Computed values

NF₃ in R3m, rhombohedral by r2SCAN+rVV10 -> ρ 2.07 g cm⁻³, energy relative to the most stable decomposition products 10 meV/atom, crystal binding energy relative to isolated atoms 2.43 eV per atom
BiInPt₂ in P6̄m2, hexagonal by r2SCAN -> ρ 13.75 g cm⁻³, energy relative to the most stable decomposition products 10 meV/atom, crystal binding energy relative to isolated atoms 4.47 eV per atom, DOS(EF) 0.40 per eV per atom
AlInCu₂Se₃S in P1, triclinic by r2SCAN -> ρ 5.04 g cm⁻³, energy relative to the most stable decomposition products 25 meV/atom, crystal binding energy relative to isolated atoms 3.73 eV per atom
orthorhombic Co₂P by r2SCAN -> ρ 7.75 g cm⁻³, crystal binding energy relative to isolated atoms 4.69 eV per atom, DOS(EF) 0.254 per eV per atom [lab value: density 7.55 g/cm³ (X-ray)]
KSnBi in Imm2 by r2SCAN -> ρ 5.43 g cm⁻³, crystal binding energy relative to isolated atoms 2.44 eV per atom
Sn₄P₃ in R3̄m, rhombohedral by PBEsol -> ρ 5.96 g cm⁻³, energy relative to the most stable decomposition products -19 meV/atom, DOS(EF) 0.27 per eV per atom [lab value: density 5.87 g/cm³ (As3Sn4 type, X-ray diffraction)]
TlCs₂Sb₃As₄ in P2₁2₁2₁, orthorhombic by r2SCAN+rVV10 -> ρ 5.06 g cm⁻³, energy relative to the most stable decomposition products 28 meV/atom, crystal binding energy relative to isolated atoms 2.74 eV per atom
NbSe4 in P4/mcc by r2SCAN -> ρ 5.95 g cm⁻³, energy relative to the most stable decomposition products 49 meV/atom, crystal binding energy relative to isolated atoms 3.91 eV per atom, DOS(EF) 0.23 per eV per atom
TlAlW2O8 in P-3m1 by r2SCAN+rVV10 -> ρ 6.24 g cm⁻³, energy relative to the most stable decomposition products 45 meV/atom, crystal binding energy relative to isolated atoms 6.17 eV per atom
SnInKP₂ in R3m, rhombohedral by r2SCAN -> ρ 3.89 g cm⁻³, energy relative to the most stable decomposition products 38 meV/atom, crystal binding energy relative to isolated atoms 3.04 eV per atom
Ta₃Lu₂N₄ in I4/mmm, tetragonal by r2SCAN -> ρ 13.94 g cm⁻³, energy relative to the most stable decomposition products 158 meV/atom, crystal binding energy relative to isolated atoms 7.16 eV per atom, DOS(EF) 0.28 per eV per atom
Th₄C₃ in Pm3̄m, cubic, ISPIN = 1 by r2SCAN -> ρ 10.60 g cm⁻³, crystal binding energy relative to isolated atoms 6.96 eV per atom, DOS(EF) 0.613 per eV per atom
L21 SnNi₂Mg by r2SCAN -> ρ 7.58 g cm⁻³, energy relative to the most stable decomposition products 14 meV/atom, crystal binding energy relative to isolated atoms 3.80 eV per atom, DOS(EF) 0.48 per eV per atom
Sr2PaP3 in C2/m by r2SCAN+rVV10 -> ρ 5.19 g cm⁻³, energy relative to the most stable decomposition products -123 meV/atom, crystal binding energy relative to isolated atoms 5.01 eV per atom
FeCa₆N₅ in C2, monoclinic by r2SCAN -> ρ 3.06 g cm⁻³, energy relative to the most stable decomposition products 182 meV/atom, crystal binding energy relative to isolated atoms 4.20 eV per atom
ZnTc₄Nb₃Si in I4mm, tetragonal by PBEsol -> ρ 9.49 g cm⁻³, energy relative to the most stable decomposition products 90 meV/atom, DOS(EF) 0.45 per eV per atom